DFT results

Within PBE0-D3(BJ)/SMD//B3LYP-D4, the aqueous cleavage of the Si-C bond of Si(NH2)3-CH2SiH3 (a cluster model of SiCN) by water (3 further explicit waters, in pure water, associative path) (remark: this method missed its lab check) is found to have a Gibbs free energy of the product complex relative to the separated reactants at 25 °C of -94.3 kJ mol⁻¹. the aqueous cleavage of the Hf-O bond of Hf(OH)3-OHf(OH)3 (a cluster model of HfO2) by H2PO4⁻ (3 further explicit waters, etchant at 1 mol/L, a path on which the metal first binds the new group) was studied in ωB97M-V/SMD//B3LYP-D4 (remark: this method missed its lab check; includes the metal's uptake of water; the metal may hold too few waters; forms with a further bridge, which can be much lower, were left out), where its Gibbs free energy of the product complex relative to the separated reactants at 25 °C equals -66.1 kJ mol⁻¹. Within PBE0-D3(BJ)/SMD//B3LYP-D4, aqueous-phase scission of the silicon–oxygen bond in Si(OSiH3)3-OH (a molecular model for SiO2) by HF (3 further explicit waters, etchant at 1 mol/L, associative path) (remark: this method missed its lab check) is found to have a Gibbs free energy of the product complex relative to the separated reactants at 25 °C of 18.3 kJ mol⁻¹. Within PBE0-D3(BJ)/SMD//B3LYP-D4, aqueous-phase scission of the yttrium–oxygen bond in Y(OH)F(H2O)-OY(OH)2(H2O) (a molecular model for Y2O3) by H3PO4 (3 further explicit waters, etchant at 1 mol/L, a path on which the metal first binds the new group) (remark: this method missed its lab check; includes the metal's uptake of water; the metal may hold too few waters; forms with a further bridge, which can be much lower, were left out) is found to have a Gibbs free energy of the product complex relative to the separated reactants at 25 °C of -132.5 kJ mol⁻¹. the Ti–O scission reaction between HCl and a water-solvated titanium silicate cluster (Ti(OH)3-OSi(OH)3) (3 further explicit waters, etchant at 1 mol/L, its parts already together, a path on which the metal first binds the new group) was studied in r2SCAN-D4/SMD//B3LYP-D4 (remark: this method missed its lab check; includes the metal's uptake of water; the metal may hold too few waters; forms with a further bridge, which can be much lower, were left out), where its Gibbs free energy of the product complex relative to the separated reactants at 25 °C equals 5.5 kJ mol⁻¹. Within ωB97M-V/C-PCM//B3LYP-D4, the aqueous cleavage of the Si-O bond of Si(OH)2F-OSi(OH)3 (a cluster model of SiO2) by water (3 further explicit waters, in pure water, associative path) (remark: this method missed its lab check) is found to have a Gibbs free energy of the product complex relative to the separated reactants at 25 °C of 19.6 kJ mol⁻¹. Within r2SCAN-D4/SMD//B3LYP-D4, the aqueous cleavage of the Hf-O bond of Hf(OH)3-OZr(OH)3 (a cluster model of doped or mixed HfO2) by HF with H3O⁺ (3 further explicit waters, etchant at 1 mol/L, its parts already together, a path on which the metal first binds the new group) (remark: this method missed its lab check; includes the metal's uptake of water; the metal may hold too few waters; forms with a further bridge, which can be much lower, were left out) is found to have a Gibbs free energy of the product complex relative to the separated reactants at 25 °C of -163.2 kJ mol⁻¹. aqueous-phase scission of the gallium–arsenic bond in Ga(OH)2(H2O)-AsH2 (a molecular model for GaAs) by H2SO4 (3 further explicit waters, etchant at 1 mol/L, its parts already together, a path on which the metal first binds the new group) was studied in LC-ωPBE-D3(BJ)/SMD//B3LYP-D4 (remark: this method missed its lab check; includes the metal's uptake of water; the metal may hold too few waters), where its Gibbs free energy of the product complex relative to the separated reactants at 25 °C equals -40.2 kJ mol⁻¹. Within r2SCAN-D4/SMD//B3LYP-D4, the aqueous cleavage of the Si-O bond of SiF3-OPO(OH)2 (a cluster model of phosphosilicate glass) by water (helped by H3PO4) (3 further explicit waters, etchant at 1 mol/L, associative path) (remark: this method missed its lab check) is found to have a Gibbs free energy of the product complex relative to the separated reactants at 25 °C of -36.4 kJ mol⁻¹. Within ωB97M-V/C-PCM//B3LYP-D4, the aqueous cleavage of the Si-O bond of Si(OH)3-OAl(OH)3⁻ (a cluster model of a silicate of Al) by HF2⁻ (3 further explicit waters, etchant at 1 mol/L, associative path) (remark: this method missed its lab check; continuum solvation is poor at so high a charge; includes the metal's uptake of water; the metal may hold too few waters; forms with a further bridge, which can be much lower, were left out) is found to have a Gibbs free energy of the product complex relative to the separated reactants at 25 °C of 13.3 kJ mol⁻¹. Within ωB97M-V/SMD//B3LYP-D4, the aqueous cleavage of the B-N bond of B(OH)2-NHB(NH2)2 (a cluster model of boron nitride) by OH⁻ (3 further explicit waters, etchant at 1 mol/L, associative path) (remark: this method missed its lab check) is found to have a Gibbs free energy of the product complex relative to the separated reactants at 25 °C of -21.0 kJ mol⁻¹. the aqueous cleavage of the Hf-O bond of Hf(OH)3-OHf(OH)3 (a cluster model of HfO2) by HF2⁻ (no further explicit waters, etchant at 1 mol/L, a path on which the metal first binds the new group) was studied in ωB97M-V/SMD//B3LYP-D4 (remark: this method missed its lab check; includes the metal's uptake of water; the metal may hold too few waters; with so few waters the separated reactants lie too high, so the etchant seems too reactive; forms with a further bridge, which can be much lower, were left out), where its Gibbs free energy of the product complex relative to the separated reactants at 25 °C equals -72.9 kJ mol⁻¹.